RPBE on rescaled PBEsol geometries predicts that the step along [1-10] on the (110) surface of tungsten silicide WSi2 (C11b structure, unreconstructed, one layer high, from the vicinal (1 1 -1) surface with terraces 7.8 Å wide, third lowest-energy edge termination in PBEsol at midway chemical potentials, whose least coordinated atom is W with 5 neighbours, with 1 fewer Si atom per period than the crystal and its terraces would have) (remark: the same calculation in r2SCAN+rVV10 missed its lab check; the unreconstructed terrace may be unstable against steps) has a ledge energy per edge period with μ at the mean of its pure-element bounds of 1516 meV, a step energy per unit length at chemical potentials midway between the pure-element limits of 330.6 meV/Å, a step formation energy per period in the W-rich limit (μ_W of pure W) of 1284 meV and a step formation energy per period in the Si-rich limit (μ_Si of pure Si) of 1747 meV.

LDA on rescaled PBEsol geometries predicts that the open step along [11-2] on the (111) surface of cobalt silicide CoSi2 (fluorite phase, monolayer step from vicinal (132), unreconstructed 7.5 Å terraces topped by an intact Si-Co-Si triple layer, PBEsol-preferred edge termination at the middle of the chemical potential range, its most undercoordinated atom Si with 5 neighbors, 1 extra Si per repeat unit beyond bulk and terraces) (remark: the same calculation in r2SCAN+rVV10 missed its lab check) has a ledge energy per edge period with μ at the mean of its pure-element bounds of 1418 meV, a step energy per unit length at chemical potentials midway between the pure-element limits of 219.0 meV/Å, a step formation energy per period in the Co-rich limit (μ_Co of pure Co) of 1880 meV and a step formation energy per period in the Si-rich limit (μ_Si of pure Si) of 957 meV.

LDA on rescaled PBEsol geometries predicts that the A step (close-packed, with a square microfacet) on the N-ended (111) surface of titanium nitride TiN (space group Fm-3m) ((112) vicinal, 6.9 Å terraces, step height 1 layer, no reconstruction, 2nd-lowest-energy edge termination (PBEsol, midpoint μ), min. CN = 3 at Ti, N deficit 1.3 atoms/period vs bulk + terraces) (remark: the same calculation in r2SCAN+rVV10 missed its lab check; the unreconstructed terrace may be unstable against steps) has a ledge energy per edge period with μ at the mean of its pure-element bounds of -640 meV, a step energy per unit length at chemical potentials midway between the pure-element limits of -216.3 meV/Å, a step formation energy per period in the Ti-rich limit (μ_Ti of pure Ti) of -3544 meV and a step formation energy per period in the N-rich limit (μ_N of pure N) of 2265 meV.

RPBE on rescaled PBEsol geometries gives the step along [-12-10] on the (10-10) surface of Ru (space group P63/mmc) (vicinal surface: (40-41), unreconstructed, step height: one layer, terrace width: 16.9 Å, terrace termination: short d12, edge termination: 2nd lowest PBEsol energy, min. CN: 6 (Ru)) (remark: the same calculation in r2SCAN+rVV10 missed its lab check) a formation energy per step-edge period of 590 meV and a step energy per unit length of 216.1 meV/Å.

DFT (PBEsol) gives the step along [010] on the (100) surface of Rh (space group Fm-3m) (vicinal model: unreconstructed (701), single-height steps, terrace width = 13.2 Å) (remark: the same calculation in r2SCAN+rVV10 missed its lab check) a formation energy per step-edge period of 471 meV and a step energy per unit length of 124.9 meV/Å.

LDA on rescaled PBEsol geometries predicts that the step along [010] on the Al-ended (100) surface of NiAl intermetallic (space group Pm-3m) (stepped (401) surface, terraces 11.4 Å across, non-reconstructed one-layer step, edge termination of second-lowest PBEsol formation energy with chemical potentials halfway between their limits, most undercoordinated atom Al (6 neighbors), Al-enriched by 0.5 atoms per repeat length compared with bulk and terraces) (remark: the same calculation in r2SCAN+rVV10 missed its lab check; may include a rearrangement that the flat terrace's cell can't make) has a ledge energy per edge period with μ at the mean of its pure-element bounds of 552 meV, a step energy per unit length at chemical potentials midway between the pure-element limits of 194.5 meV/Å, a step formation energy per period in the Ni-rich limit (μ_Ni of pure Ni) of 907 meV and a step formation energy per period in the Al-rich limit (μ_Al of pure Al) of 197 meV.

DFT (PBEsol) gives the step along [001] on the (110) surface of Mo (space group Im-3m) (vicinal model: unreconstructed (210), single-height steps, terrace width = 6.6 Å) (remark: the same calculation in r2SCAN+rVV10 missed its lab check) a formation energy per step-edge period of 690 meV and a step energy per unit length of 220.5 meV/Å.

LDA on rescaled PBEsol geometries predicts that the A step (close-packed, with a square microfacet) on the (111) surface of Ag (space group Fm-3m) (vicinal model: unreconstructed (557), single-height steps, terrace width = 14.1 Å) (remark: the same calculation in r2SCAN+rVV10 missed its lab check; not converged with the slab's thickness or the k-mesh) has a formation energy per step-edge period of 273 meV and a step energy per unit length of 96.6 meV/Å.

DFT (PBEsol) predicts that the step along [1-10] on the (110) surface of molybdenum silicide MoSi2 (C11b structure, unreconstructed, one layer high, from the vicinal (2 2 -1) surface with terraces 15.6 Å wide, second lowest-energy edge termination in PBEsol at midway chemical potentials, whose least coordinated atom is Si with 5 neighbours, stoichiometric) (remark: the same calculation in r2SCAN+rVV10 missed its lab check) has a formation energy per step-edge period of 771 meV and a step energy per unit length of 170.8 meV/Å.

DFT (PBEsol) gives the B step (close-packed, with a triangular microfacet) on the (111) surface of Cu (space group Fm-3m) (vicinal model: unreconstructed (221), single-height steps, terrace width = 7.3 Å) (remark: the same calculation in r2SCAN+rVV10 missed its lab check) a formation energy per step-edge period of 302 meV and a step energy per unit length of 119.7 meV/Å.

r2SCAN+rVV10 on rescaled PBEsol geometries predicts that the B step (close-packed, with a triangular microfacet) on the (111) surface of nickel silicide NiSi2 (fluorite structure, unreconstructed, terrace ending in a whole Si-Ni-Si layer, one layer high, from the vicinal (553) surface with terraces 14.3 Å wide, second lowest-energy edge termination in PBEsol at midway chemical potentials, whose least coordinated atom is Ni with 4 neighbours, with 1 fewer Si atom per period than the crystal and its terraces would have) (remark: this method missed its lab check) has a ledge energy per edge period with μ at the mean of its pure-element bounds of 747 meV, a step energy per unit length at chemical potentials midway between the pure-element limits of 196.4 meV/Å, a step formation energy per period in the Ni-rich limit (μ_Ni of pure Ni) of 475 meV and a step formation energy per period in the Si-rich limit (μ_Si of pure Si) of 1018 meV.

RPBE on rescaled PBEsol geometries gives the step along [001] on the (110) surface of RuAl intermetallic (space group Pm-3m) ((320) vicinal model, 10.5 Å terrace width, non-reconstructed one-layer step, energetically preferred edge termination in PBEsol halfway between the chemical potential limits, 8-coordinate Al as its lowest-coordinated atom, aluminum surplus of 0.5 atoms per edge repeat referenced to crystal and terraces) (remark: the same calculation in r2SCAN+rVV10 missed its lab check; the unreconstructed terrace may be unstable against steps) a ledge energy per edge period with μ at the mean of its pure-element bounds of -256 meV, a step energy per unit length at chemical potentials midway between the pure-element limits of -84.8 meV/Å, a step formation energy per period in the Ru-rich limit (μ_Ru of pure Ru) of 59 meV and a step formation energy per period in the Al-rich limit (μ_Al of pure Al) of -571 meV.

DFT (PBEsol) gives the B step (close-packed, with a triangular microfacet) on the (111) surface of Pb (space group Fm-3m) (vicinal model: unreconstructed (332), single-height steps, terrace width = 16.1 Å) (remark: the same calculation in r2SCAN+rVV10 missed its lab check; not converged with the slab's thickness or the k-mesh) a formation energy per step-edge period of 102 meV and a step energy per unit length of 29.3 meV/Å.

r2SCAN+rVV10 on rescaled PBEsol geometries gives the step along [1-10] on the (110) surface of W (space group Im-3m) (vicinal model: unreconstructed (9 9 -2), single-height steps, terrace width = 14.2 Å) (remark: this method missed its lab check) a formation energy per step-edge period of 1123 meV and a step energy per unit length of 250.5 meV/Å.

DFT (PBEsol) gives the step along [001] on the (110) surface of Ta (space group Im-3m) (vicinal model: unreconstructed (750), single-height steps, terrace width = 13.9 Å) (remark: the same calculation in r2SCAN+rVV10 missed its lab check) a formation energy per step-edge period of 474 meV and a step energy per unit length of 144.4 meV/Å.

LDA on rescaled PBEsol geometries predicts that the A step (close-packed, with a square microfacet) on the (111) surface of Ir (space group Fm-3m) (vicinal model: unreconstructed (335), single-height steps, terrace width = 8.6 Å) (remark: the same calculation in r2SCAN+rVV10 missed its lab check) has a formation energy per step-edge period of 741 meV and a step energy per unit length of 273.8 meV/Å.